Computed values

Within r2SCAN+rVV10, Al7 Re20 Zn3 in P4/mmm (partner: MgO(001)) is found to have an adhesion energy per unit area on MgO(001) at the r²SCAN+rVV10 level of 2.85 J m-2 and a wetting ratio with the (001) surface of MgO calculated using r2SCAN with rVV10 nonlocal correlation of 0.56.